methylated a-SiO₂ (SiOCH model) with 2.8 Si-CH₃ and 1.4 OH per nm², bis(ethylcyclopentadienyl)ruthenium adsorbed on a full inhibitor layer of (3-aminopropyl)triethoxysilane (bound by APTES + H* → SiC7H18NO2* + C2H6O; 0.7 per nm²), supercell area 1.45 nm², p_gas = 10 Pa by transition-state theory on optB88-vdW//r2SCAN+rVV10 (remark: not checked against measurements; one patch of a glass that a learned potential made; the slab may have a lower form; with estimated vibrations) => log10 θ_eq of the intact molecule at 250 °C, neglecting reactions -4.3
a-HfO₂ with an OH site density of 6.7 sites/nm², reaction O-H* + Hf(NMe2)4 → O-Hf(NMe2)3* + HNMe2 (Hf(NMe2)4 = tetrakis(dimethylamido)hafnium) at a full inhibitor layer of pinacolborane (bound by HBpin + H* → BC6H12O2* + H2; 3.3 per nm²), less one molecule per cell,, 1.19 nm² surface unit cell by rev-vdW-DF2//r2SCAN+rVV10 (remark: not checked against measurements; a surface atom is drawn up, over an unknown barrier; an unconfirmed saddle; one patch of a glass that a learned potential made) => E_TS − E(separated reactants) 2.09 eV, activation barrier from the adsorbed state 2.92 eV, ΔE_TS = E_TS(with inhibitor) − E_TS(without inhibitor), best site on each surface 3.76 eV
bare Cu(111), HfCl4 adsorbed on a full inhibitor layer of octylphosphonic acid (bound by OctPO3H2 → PC8H18O3* + ½ H2; 5.4 per nm²), less one molecule per cell,, 1.48 nm² cell by rev-vdW-DF2//r2SCAN+rVV10 (remark: not checked against measurements; the reference layer relaxed to a lower form) => energy of molecular adsorption, with negative values meaning bound -0.30 eV
clean (111) facet of Pt, reaction Ru(tmm)(CO)3 → Ru(tmm)(CO)3* (between the inhibitors; Ru(tmm)(CO)3 = tricarbonyl(trimethylenemethane)ruthenium) at a full inhibitor layer of pyridine (bound by pyridine → C5H4N* + ½ H2; 4.2 per nm²), less one molecule per cell,, supercell area 1.67 nm², p_gas = 10 Pa by transition-state theory on optB88-vdW//r2SCAN+rVV10 (remark: not checked against measurements; from a constrained structure, not a true saddle; the inhibitors move aside, over an unknown barrier; the top may be a constrained point on the way into the layer; with estimated vibrations) => log10 of the net turnover frequency in s⁻¹ at 150 °C, neglecting competing reactions -8.0, log10 of the net turnover frequency in s⁻¹ at 250 °C, neglecting competing reactions -6.8, log10 of the net turnover frequency in s⁻¹ at 350 °C, neglecting competing reactions -5.9